First-principles data

Calculations on BaSrO20 (space group P422, #89) (ε_[110] = +1%, uniaxial) with PBE+D3(BJ) yield an average transverse strain of -0.348 %. Calculations on AuSn2 (space group I4/mmm, #139) with DFT-PBE yield a density of states N(E) averaged over approximately E_F ± 0.2 eV of 0.363 states/eV per atom and an average Fermi velocity of 9.395 10⁵ m/s.